First-principles data

## alpha-Al2O3 (space group R-3c), Hf on Al's site next to Zr on Al's site, charge -1, spin 1/2, about C1 symmetry, nucleus: Zr with 6 O at 2.08 to 2.23 Å, part of the defect and with the most spin
HSE06 results
remark: hardly checked against measurements for such a metal; the orbital term is left out, and may be large; the isotropic part lacks core polarization
⁹¹Zr dipolar hyperfine term T (A∥ = a_iso + 2T): 12.4 MHz

## ZrN (100) surface, bare before adsorption, with 9.5 × 10¹⁴ Br atoms/cm² adsorbed, simulation cell with a 0.84 nm² cross-section parallel to the surface
r2SCAN+rVV10 results
Φ: 5.55 eV
work function change relative to the unmodified surface: 3.26 eV

## beta-Ga₂O₃ (space group No. 12), aluminum–zinc defect pair (AlGa–ZnGa), charge +1, spin 1, on the Ga site with 4 O at a mean 1.84 Å and the Ga site with 6 O at a mean 2.00 Å, about C1 symmetry, nucleus: Ga with 4 O at 1.82 to 1.92 Å, 1.92 Å from the atom with the most spin
DD-PBE0 on HSE06 geometries results
remark: the isotropic part lacks core polarization
Fermi contact term for ⁶⁹Ga: -31.4 MHz
Ga-69 dipolar hyperfine constant A_dip (A∥ = A_iso + 2A_dip): -0.50 MHz

## α-cristobalite SiO2(101) with 4.9 single silanols per nm², band of the Si-O stretch of OH bonded to Si (mixed with the bend of OH bonded to Si; motion of the slab's own bonds; the lower in wavenumber of 2 such; one mode per cell) at the reacting site after the step O-H* + Hf(MeCp)2Me(OMe) → O-Hf(MeCp)Me(OMe)* + MeCpH, 1.6 nm² cell
PBEsol results
remark: not checked against measurements; the product may have lower forms; rough, from few k-points
in-plane infrared intensity Ix + Iy per cell: 80 km/mol

## [Pb(C₄H₅O₆)(H₂O)₄]⁺(aq) ⇌ [Pb(C₄H₄O₆)(H₂O)](aq) + 3 H₂O + H⁺(aq), ligand, in any protonation state: L-tartrate
ωB97M-V/C-PCM//B3LYP-D4 with no outer waters and a literature proton hydration energy results
remark: the same calculation in ωB97M-V/SMD missed its lab check
acid dissociation constant (pKa) at 25 °C: -3.1

## the reaction CH4* → CH3* + H* on Si-terminated C54-TiSi2(111) precovered with 10.3 CH3 per nm², 1.36 nm² cell
r2SCAN+rVV10//rev-vdW-DF2 results
remark: the same calculation in rev-vdW-DF2 missed its lab check on clean surfaces' barriers; the surface itself rearranges; the layer rearranges into a lower form than its reference; the layer has a lower arrangement that the search missed; the barrier may be too high, as the path starts above the reactants' lowest state; counts from the reactant's rearranged layer; the top may be too high, as its layer is in a higher form than the reactant's; may include a further rebuilding of the surface
transition-state energy relative to the adsorbed reactant: 3.34 eV

## clean diamond(100)-(2×1) surface with symmetric dimers, etch step CHF3(g) → CF2 (near the surface, with no covalent bond to it) + F (on 1 C) + H (on 1 C) (CHF3 breaking its C-F bond), computational cell spanning 1.01 nm² in the surface plane
r2SCAN+rVV10 results
remark: other bonds change too; r2SCAN+rVV10's magnetism here may be an artefact
zero-point energy correction to the barrier relative to the adsorbed reactant: -0.15 eV
zero-point vibrational energy (ZPVE) contribution to the transition state energy relative to isolated reactants: -0.12 eV

## the reaction Mo(CO)6* → Mo(CO)5* + CO* on Si-terminated tetragonal MoSi2(112) precovered with 4.8 H per nm², 1.65 nm² cell
harmonic transition-state theory on rev-vdW-DF2 results
remark: this method missed its lab check on clean surfaces' barriers; any barrier to entering the layer is left out; may be too fast, as any rise to the separated fragments isn't counted
log10 of the reactive sticking coefficient at 300 °C, neglecting site blocking by the layer: -7.4

## reaction [Ga(NO₃)₂(H₂O)₄]⁺ + NO₃⁻ ⇌ [Ga(NO₃)₃(H₂O)₃] + H₂O in water, ligand, in any protonation state: nitrate
r2SCAN-D4/SMD//B3LYP-D4 with no outer waters results
remark: the same calculation in ωB97M-V/SMD missed its lab check; the method's mean absolute error on like measurements is 10.1 log units
log10 of the stability constant at 25 °C: 2.0

## InGaZnO₄ (space group No. 10), lithium–magnesium defect pair (LiZn–MgZn), Ga and Zn ordered in rows, charge +1, spin 1, about Cs symmetry, nucleus: Ga with 5 O at 1.87 to 2.12 Å, 1.92 Å from the atom with the most spin, mean of 2 alike
DD-PBE0 on HSE06 geometries results
nuclear quadrupole coupling constant (NQCC) of gallium-69: 12.9 MHz
∫(ρ↑ − ρ↓) dV over the atom's Voronoi cell: -0.011 electrons

## alpha-GeSe (space group No. 62), iridium incorporated on the germanium sublattice (IrGe)
HSE06 results
remark: this charge state isn't settled
nearest-neighbour Ir–Se distance, charge state +1: 2.49 Å
off-center distance of the Ir dopant, charge state +1: 1.04 Å
nearest-neighbour Ir–Ge distance, charge state -1: 2.45 Å
off-center distance of the Ir dopant, charge state -1: 1.08 Å

## anatase (TiO₂), fluorine–nitrogen defect pair (FO–NO), charge +1, spin 1/2, about Cs symmetry, nucleus: N with 3 Ti at 2.00 to 2.05 Å, part of the defect and with the most spin
HSE06 results
remark: this charge is never the stable one
p-orbital spin population in the atom's PAW sphere: 0.535 electrons

## gas-phase oxidative addition Ir(EtCp)(CO) + NH3 → IrH(EtCp)(NH2)(CO)
PBE0-D3(BJ)//ωB97X-D3(BJ) results
remark: the same calculation in ωB97M-V missed its lab check on activation energies; strong spin-orbit coupling is left out
ΔH‡ (298 K, singlet path, vs. separated reactants): -48.3 kJ/mol

## bixbyite In₂O₃ (space group No. 206), magnesium–zirconium defect pair (MgIn–ZrIn), charge +1, spin 1/2, on the In site with 6 O at a mean 2.18 Å and the In site with 6 O at a mean 2.19 Å, about C1 symmetry, nucleus: In with 5 O at 2.09 to 2.19 Å, 2.58 Å from the atom with the most spin
HSE06 results
remark: the isotropic part lacks core polarization
smallest-magnitude principal value of the ¹¹⁵In hyperfine tensor: -213 MHz
indium-115 hyperfine tensor eigenvalue with the second-largest absolute value: -217 MHz
largest-magnitude principal component of the indium-115 hyperfine interaction: -219 MHz

## amorphous In-Zn oxide (In:Zn = 1:1), O atom (neighbours Zn at 1.96 Å (which has 4 O), In at 2.11 Å (5 O), In at 2.17 Å (4 O), In at 2.37 Å (6 O); 2.52 Å from the defect) at an O vacancy (charge +2; the missing O was bonded to 4 In; nearest metals In at 2.2 Å, In at 2.3 Å, In at 2.4 Å, In at 2.8 Å and Zn at 3.2 Å)
LAK on r2SCAN geometries results
remark: such values missed their lab check; a learned potential made the glass
¹⁷O quadrupole coupling constant (C_Q): -2.56 MHz
EFG asymmetry parameter η: 0.66

## aminated monoclinic HfO2(001), with 3.8 bridging NH2 and 3.8 bridging OH per nm², band of the antisymmetric Hf-O stretch of OH bonded to two Hf (4 modes per cell), 1.1 nm² cell
PBEsol results
remark: such values missed their lab check in r2SCAN+rVV10; less sure, as it couples to atoms that were held
intensity-weighted harmonic frequency ΣI_iω_i/ΣI_i: 506 cm⁻¹

## reaction 3/2 ScCp2Cl(g) + SiH4(g) → ScSi(s) + 1/2 ScCl3(g) + 3 CpH(g) + 1/2 H2(g)
RPBE//rev-vdW-DF2 results
remark: this method missed its lab check, putting depositions too far uphill
ΔEel for the reaction: 1.96 eV
free energy change of the reaction at 200 °C, 1 bar of each gas: 0.91 eV
free energy change of the reaction at 300 °C, 1 bar of each gas: 0.68 eV
free energy change of the reaction at 400 °C, 1 bar of each gas: 0.46 eV

## gaseous BCl2(NiPr2)⁺, doublet, cation of: dichloro(diisopropylamino)borane
ωB97X-D3(BJ) results
distance from central B to ligand Cl: 1.715 Å
distance between B and N: 1.504 Å
angle subtended at B by two Cl atoms: 124 °
Cl-B-N bond angle: 118 °

## CH₃CH₂OH* → CH₃CHOH* + H* on Cp-precovered Ru(0001) (1.9 Cp/nm²), 1.59 nm² of surface per periodic cell
optB88-vdW//rev-vdW-DF2 results
remark: the same calculation in rev-vdW-DF2 missed its lab check on clean surfaces' barriers; the clean surface's cell may differ in width
difference in gas-referenced transition-state energy between the covered and clean surfaces (covered − clean): 0.21 eV

## short-circuited V(111)/wurtzite AlN(0001)/V(111) capacitor, 8 cation planes thick, bcc V strained to fit the film, abrupt single-domain model, at the interface that the polarization points away from
r2SCAN+rVV10 results
remark: not checked against measurements; an electrode reconstructed
areal number density of film N to electrode V contacts: 12.0 per nm²
shortest N(film)–V(electrode) distance: 1.84 Å
average N–V contact length (N in the film, V in the electrode): 1.99 Å
areal number density of film Al to electrode V contacts: 20.6 per nm²
shortest Al(film)–V(electrode) distance: 2.83 Å
average Al–V contact length (Al in the film, V in the electrode): 2.91 Å

## GaN, boron–magnesium defect pair (BGa–MgGa), charge 0, C1 symmetry, local vibrational mode: the 3rd highest of 9, mostly of atoms other than the defect's B
r2SCAN results
harmonic vibrational frequency shift on substituting ¹⁰B for the defect's ¹¹B: 2.6 cm⁻¹

## HfSiO4 (space group I41/amd), La on Hf's site next to interstitial H, charge 0, C1 symmetry, local vibrational mode: the 3rd highest of 4, in a phonon gap
r2SCAN results
remark: its lab check passed, but had no case like this
change in harmonic wavenumber upon deuteration at the defect's H site: -18.3 cm⁻¹
ν(H)/ν(D) (harmonic, H → D at the defect): 1.024
change in harmonic vibrational frequency on ¹⁸O labelling of one ¹⁶O lying 0.99 Å from the H of the defect: -12.8 cm⁻¹

## (OH + H)/GaAs(110) (one Ga-OH bond per top Ga, one As-H bond per top As), Zn atom (in C2H5Zn; bonded to C, and to 2 O of the surface) of the adsorbed product of the step O-H* + ZnEt2 → O-ZnEt* + C2H6, surface coverage 0.74 nm⁻²
HSE06 ΔSCF on r2SCAN+rVV10 geometries results
remark: not checked against measurements; the surface is metastable, as it has a lower form; the product may have lower forms
ΔBE of Zn 2p3/2 vs. 2-fold C-coordinated Zn in gas-phase Zn(C2H5)2: -2.24 eV

## clean Mo(110) surface, band of the N-N stretch of NH2 bonded to Mo and N (mixed with the skeletal bend at Mo bonded to 10 Mo and N; one mode per cell) at the reacting site after the step N2H4 → NHNH2* + H* (N2H4 dissociates at a bond to H), cell covering 1.1 square nanometres
r2SCAN+rVV10 results
remark: such values missed their lab check in r2SCAN+rVV10; the product may have lower forms
harmonic normal-mode frequency: 910 cm⁻¹
harmonic wavenumber with deuterium substituted for hydrogen: 901 cm⁻¹

## short-circuited capacitor of tetragonal P4mm KNbO₃(001) with Ru-terminated RuAl(001) electrodes, 16 cation planes thick, ending in NbO2 below and KO above, CsCl-type RuAl strained to fit the film, abrupt single-domain model, polarized away from the top interface, planes counted from the interface that the polarization points away from
r2SCAN+rVV10 results
remark: not checked against measurements; the electrode is strained by up to 5.8%
layer-averaged cation Bader charge (cation layer 7): 0.83 e
layer-averaged cation Bader charge (cation layer 8): 2.85 e
layer-averaged cation Bader charge (cation layer 9): 0.83 e
layer-averaged cation Bader charge (cation layer 10): 2.85 e
layer-averaged cation Bader charge (cation layer 11): 0.83 e
layer-averaged cation Bader charge (cation layer 12): 2.85 e

## gaseous InClI, name: chloroiodoindium
binary-encounter-Bethe (BEB) theory on G0W0 levels//ωB97X-D3(BJ) results
remark: not checked against measurements
electron energy at the peak of the ionisation cross section: 61 eV

## a shorted capacitor of tetragonal (P4mm) PbZr0.5Ti0.5O3 (001) between Ir-ended IrAl(001) electrodes, 16 cation planes thick, ending in (Zr,Ti)O2 below and PbO above, ordered alloy, CsCl-type IrAl strained to fit the film, abrupt single-domain model, polarized away from the top interface
HSE06 band edges on the r2SCAN+rVV10 line-up results
remark: this method missed its lab check; the electrode is strained by up to 5.7%; carriers spilled into the film in r2SCAN+rVV10, so barriers and fields reflect a pinned band edge, not the interface
electron injection barrier at the electrode from which the polarization points away: 1.55 eV
electron barrier height for polarization directed toward the interface: 0.06 eV
depth of the valence-band maximum below the electrode Fermi level (P away from the interface): 2.00 eV
depth of the valence-band maximum below the electrode Fermi level (P toward the interface): 3.49 eV

## gas-phase dissociative electron attachment e⁻ + La(SiMe3)Cl2 → La(SiMe3)Cl⁻ + Cl
CCSD(T)//ωB97X-D3(BJ) results
remark: not checked against measurements; spin-contaminated
0 K thermochemical threshold energy: 4.17 eV

## strontium-doped Hf₀.₅Zr₀.₅O₂, antipolar orthorhombic phase (Pbca), 3.12% of cation sites doped, 1.56% of oxygen sites vacant as compensation, in-plane lattice fixed to the polar phase's (001) plane at 0% biaxial strain, most stable orientation of this phase, one Zr₁₆Hf₁₅SrO₆₃ special quasirandom structure
PBEsol results
remark: not checked against measurements
shortest edge length of the pseudo-cubic unit cell: 5.040 Å
intermediate-length cell edge in the pseudocubic setting: 5.075 Å
maximum pseudocubic lattice parameter: 5.253 Å

## TiB₂ (space group No. 191), C bound to the B vacancy, C adjacent to 3 B
r2SCAN results
C Bader charge: -2.21 e
Bader atomic volume of carbon: 11.3 Å³

## WCl₆ adsorbed on the Cl-precovered (6.4 nm⁻²), Si-terminated (112) surface of tetragonal WSi₂, 1.24 nm² of surface per periodic cell
RPBE//rev-vdW-DF2 results
remark: the same calculation in rev-vdW-DF2 missed its lab check on clean surfaces; the surface itself rearranges; it may split as it lands; a ligand has nearly left the adsorbed molecule; an adsorbed state may be short-lived; the layer has a lower arrangement that the search missed; may include a further rebuilding of the surface
shift in adsorption energy vs. the clean surface (positive if weaker): 1.81 eV

## the gas-phase abstraction Cu(iPr-amd) + NH2 → Cu(CH3CH(CH3)NC(CH3)NC(CH3)CH3) + NH3, iPr-amd: N,N'-diisopropylacetamidinate
transition-state theory with Eckart tunneling on r2SCAN-D4//ωB97X-D3(BJ) results
remark: not checked against measurements; in ωB97M-V at 300 °C it's limited by collisions, so only an upper bound; overstated, as the saddle lies below the reactants
base-10 logarithm of the limiting high-pressure rate constant k∞ in cm³ molecule⁻¹ s⁻¹ at 100 °C: -9.2
base-10 logarithm of the limiting high-pressure rate constant k∞ in cm³ molecule⁻¹ s⁻¹ at 200 °C: -9.2
base-10 logarithm of the limiting high-pressure rate constant k∞ in cm³ molecule⁻¹ s⁻¹ at 300 °C: -9.1
base-10 logarithm of the limiting high-pressure rate constant k∞ in cm³ molecule⁻¹ s⁻¹ at 400 °C: -9.1